crystal; case; theory; number of broken back bonds in the cell
bare buckled-dimer Ge(100), p(2×2) cell, following HBr adsorption to 3.1 × 10¹⁴ molecules cm⁻²; in-plane supercell area: 1.28 nm2; r2SCAN+rVV10; 0.0